Computed values

MgCoIrSn (space group F-43m) (+3% biaxial strain in the (110) plane, other dimensions held) was studied in DFT (PBEsol), where its average distance from each atom to its closest neighbor equals 2.701 Å, its minimum first-shell distance around Ir equals 2.710 Å and its maximum distance from Ir to its first-shell neighbors equals 2.755 Å.